DFT results

According to rVV10, Sc₃BiSe₄Te₂ in Cm has a volume of 28 A^3/atom. According to HSE06+BSE, InIBr₂ in Cm has a binding energy of the lowest zero-momentum exciton of 0.864 eV. At the MACE-MPA-0 (machine-learned potential) level, Ag₃As₁₁ in Cm ((001) in-plane biaxial strain of +2%, no out-of-plane cell relaxation) shows a minimum optical phonon frequency ω_min at the Γ point (imaginary modes negative) of 42.05 cm⁻¹. At the HSE06 level, SrPdPt₂O₆ in Cmmm (biaxially strained by +1.5% in the (100) plane) shows a volume of 12 A^3/atom. According to r2SCAN+SOC, WAl3 in Pm-3m has an average DOS within approximately ±0.2 eV of the Fermi level of 0.741 states/eV per atom and an avg. Fermi velocity vF of 3.845 10⁵ m/s. According to r2SCAN+SOC, Nb4Au in I4/m has a calculated band gap of 0.0 eV. According to v2-sregTM, Zn₃Al₂Se₆ in R3 has an orientationally averaged effective hole mass (harmonic average) of 0.963 m_0. At the LDA level, Ti₂ZnGe in P4/mmm (remark: without LO-TO splitting) shows a maximum zone-center phonon frequency (no LO-TO splitting) of 337 cm⁻¹. At the PBEsol level, Li2AgBiS4 in I-42m shows an electron band mass of 0.29 m_0. At the HSE06 level, Zr₂Se in P-3m1 shows an average DOS within approximately ±0.2 eV of the Fermi level of 0.263 states/eV per atom and an avg. Fermi velocity vF of 3.800 10⁵ m/s. According to PBEsol, In3BP4 in Pmm2 (remark: doubtful) has an average lattice thermal conductivity at 300 K of 11.18 W/(m K) and an orientation-averaged phonon thermal conductivity at 300 K for isotopically pure material of 11.21 W/(m K). According to SevenNet-0 (machine-learned potential), Ba₃ZnO in Pm-3m has an E_f of -1.1 eV per atom.